First-principles data

Si₂CGe (P-4m2, No. 115), (001) plane strained biaxially by +2%, remaining dimensions unchanged by GGA-PBE => density of electronic states g(E) within roughly 0.2 eV on either side of the Fermi level 0.157 states/eV per atom, E_strain 8.158 meV atom⁻¹, average in-plane stress (σ_xx + σ_yy)/2 (tensile > 0) 4.183 GPa
Pd₃GaBiS₂ (R-3m, No. 166) by GGA-PBE => density of electronic states g(E) within roughly 0.2 eV on either side of the Fermi level 0.426 states/eV per atom
HfNbC2 (R-3m) by LDA => density of electronic states g(E) within roughly 0.2 eV on either side of the Fermi level 0.322 states/eV per atom, average band velocity magnitude at E_F 6.293 10⁵ m/s
Nb₃Ga₂ (P4/mbm, No. 127) by LDA => density of electronic states g(E) within roughly 0.2 eV on either side of the Fermi level 0.404 states/eV per atom
SrZn₂Sb₂ (P-3m1, No. 164) by WC => density of electronic states g(E) within roughly 0.2 eV on either side of the Fermi level 0.041 states/eV per atom
In₂AlN₂As (Imm2, No. 44), with the lattice vectors of In₂GaN₂As by SCAN => density of electronic states g(E) within roughly 0.2 eV on either side of the Fermi level 0.026 states/eV per atom
Co₃Pd (Pmmm, No. 47) by PW91 => density of electronic states g(E) within roughly 0.2 eV on either side of the Fermi level 0.989 states/eV per atom, average band velocity magnitude at E_F 2.985 10⁵ m/s, DOS spin polarization near E_F -73.36 %, highest spin magnetic moment among all atomic sites 1.788 μB
GaAs (P6₃/mmc, No. 194) by r²SCAN => density of electronic states g(E) within roughly 0.2 eV on either side of the Fermi level 0.388 states/eV per atom, average band velocity magnitude at E_F 8.129 10⁵ m/s, arithmetic mean of the Voigt and Reuss shear moduli 18.92 GPa, Hill-averaged Young's modulus 52.60 GPa, energy relative to zinc blende 453.4 meV atom⁻¹, Poisson's ratio ν_H in the Hill approximation 0.390; vs experiment: GaAs (F-43m): shear modulus 46.6 GPa, Young's modulus 119 GPa (single crystal), Poisson's ratio 0.24
ZnNiPCl (I-4m2, No. 119), pressurized to 6 GPa by LDA => density of electronic states g(E) within roughly 0.2 eV on either side of the Fermi level 0.539 states/eV per atom
CoPd (Pm-3m, No. 221) by GGA-PBEsol => density of electronic states g(E) within roughly 0.2 eV on either side of the Fermi level 1.693 states/eV per atom, average band velocity magnitude at E_F 2.369 10⁵ m/s, DOS spin polarization near E_F -88.28 %, highest spin magnetic moment among all atomic sites 2.017 μB; vs experiment: CoPd (phase not stated): ordered moment 1.97 μB (for Co, neutron diffraction)
β-CoGa by GGA-PBE => density of electronic states g(E) within roughly 0.2 eV on either side of the Fermi level 0.621 states/eV per atom, average band velocity magnitude at E_F 2.489 10⁵ m/s
MoReS₂Se₂, freestanding sheet, uniaxial strain ε_yy = +4.5%, y in-plane and ⊥ shortest lattice vector by WC => density of electronic states g(E) within roughly 0.2 eV on either side of the Fermi level 0.496 states/eV per atom
VAl (P-6m2, No. 187), (0001) in-plane biaxial strain of +4.5% by WC => density of electronic states g(E) within roughly 0.2 eV on either side of the Fermi level 0.773 states/eV per atom, average band velocity magnitude at E_F 3.520 10⁵ m/s
CuAgIn5Sn (P4mm) by PBEsol+D3(BJ) (remark: doubtful) => density of electronic states g(E) within roughly 0.2 eV on either side of the Fermi level 0.364 states/eV per atom
FeMnSSe (R3m, No. 160), (10-10) in-plane biaxial strain of -1.2% by GGA-PBEsol => density of electronic states g(E) within roughly 0.2 eV on either side of the Fermi level 0.505 states/eV per atom, average band velocity magnitude at E_F 3.074 10⁵ m/s, DOS spin polarization near E_F 41.95 %, highest spin magnetic moment among all atomic sites 3.296 μB, E_strain 2.378 meV atom⁻¹, average in-plane stress (σ_xx + σ_yy)/2 (tensile > 0) -2.194 GPa
TiN (Fm-3m, No. 225), with the lattice vectors of VN by GGA-PBE => density of electronic states g(E) within roughly 0.2 eV on either side of the Fermi level 0.374 states/eV per atom, average band velocity magnitude at E_F 7.726 10⁵ m/s, arithmetic mean of the Voigt and Reuss shear moduli 239.9 GPa, Hill-averaged Young's modulus 601.4 GPa, elastic modulus C11 880.5 GPa, elastic modulus C12 169.5 GPa; vs experiment: unstrained TiN (Fm-3m): shear modulus 210 GPa (polycrystal, 298 K), Young's modulus 350 GPa; unstrained TiN (cubic, Fm-3m): C11 625 GPa, C12 165 GPa
SnSi₂C₃ (P3m1, No. 156) by optB88-vdW => density of electronic states g(E) within roughly 0.2 eV on either side of the Fermi level 0.308 states/eV per atom
WMoRu₅Ir (Amm2, No. 38), +3.6% shear, axes [100] and [001] by GGA-PBEsol => density of electronic states g(E) within roughly 0.2 eV on either side of the Fermi level 0.853 states/eV per atom, E_strain 11.17 meV atom⁻¹, τ 7.068 GPa
NbS₂ (R-3m, No. 166) by rev-vdW-DF2 => density of electronic states g(E) within roughly 0.2 eV on either side of the Fermi level 0.589 states/eV per atom, average band velocity magnitude at E_F 4.374 10⁵ m/s, Drude plasma energy ħω_p averaged over directions 4.279 eV, ħω_p,ab 5.111 eV, bare c-axis plasma frequency ω_p,c 1.637 eV, directionally averaged resistivity–mean free path product 13.57 10⁻¹⁶ Ω m²
C11b Hf₂Cu, (001) in-plane biaxial strain of +1.6% by r2SCAN+SOC => density of electronic states g(E) within roughly 0.2 eV on either side of the Fermi level 0.494 states/eV per atom, average band velocity magnitude at E_F 3.650 10⁵ m/s
K₂TiMoO₆ (P4/mmm, No. 123), pressurized to 5 GPa by GGA-PBEsol => density of electronic states g(E) within roughly 0.2 eV on either side of the Fermi level 0.091 states/eV per atom
CsCl-type LaHg by AM05 => density of electronic states g(E) within roughly 0.2 eV on either side of the Fermi level 1.303 states/eV per atom, average band velocity magnitude at E_F 3.736 10⁵ m/s
MnFePtNi (Pmmm, No. 47), (010) in-plane biaxial strain of +2.4% by LAK => density of electronic states g(E) within roughly 0.2 eV on either side of the Fermi level 0.479 states/eV per atom, average band velocity magnitude at E_F 4.785 10⁵ m/s, DOS spin polarization near E_F -34.26 %, highest spin magnetic moment among all atomic sites 3.872 μB
Fe₃GaN (Pm-3m, No. 221) by WC (remark: doubtful: a missing or small moment may come from starting with too little spin, or none) => density of electronic states g(E) within roughly 0.2 eV on either side of the Fermi level 1.018 states/eV per atom
Ga-II (I-43d, No. 220), (111) in-plane biaxial strain of +1% by PBE+D4 => density of electronic states g(E) within roughly 0.2 eV on either side of the Fermi level 0.394 states/eV per atom
PdNi3Ge4 (Pm), -3% uniaxial strain along [100] by GGA-PBE => density of electronic states g(E) within roughly 0.2 eV on either side of the Fermi level 0.333 states/eV per atom
Ti4Ga2CN (P-3m1) by GGA-PBE => density of electronic states g(E) within roughly 0.2 eV on either side of the Fermi level 0.413 states/eV per atom
SnSi₃CGe₃ (Pmm2, No. 25), (001) plane strained biaxially by -3.6%, remaining dimensions unchanged by GGA-PBEsol => density of electronic states g(E) within roughly 0.2 eV on either side of the Fermi level 0.208 states/eV per atom, E_strain 32.45 meV atom⁻¹, average in-plane stress (σ_xx + σ_yy)/2 (tensile > 0) -8.051 GPa
TaCu₂ (Fd-3m, No. 227) by GGA-PBE => density of electronic states g(E) within roughly 0.2 eV on either side of the Fermi level 1.819 states/eV per atom
Li₂AuGe (F-43m, No. 216), under uniaxial strain of +0.8% in the [001] direction by GGA-PBE => density of electronic states g(E) within roughly 0.2 eV on either side of the Fermi level 0.265 states/eV per atom, average band velocity magnitude at E_F 9.547 10⁵ m/s, E_strain 0.071 meV atom⁻¹, uniaxial tensile stress (negative in compression) 0.165 GPa
Pb₂TiRuO₆ (Pmm2, No. 25), with the lattice vectors of Ba₂TiRuO₆ by LDA => density of electronic states g(E) within roughly 0.2 eV on either side of the Fermi level 0.407 states/eV per atom
ZrCrN₂ (P4/mmm, No. 123) by GGA-PBEsol => density of electronic states g(E) within roughly 0.2 eV on either side of the Fermi level 0.352 states/eV per atom, average band velocity magnitude at E_F 5.739 10⁵ m/s, DOS spin polarization near E_F 21.73 %, highest spin magnetic moment among all atomic sites 2.414 μB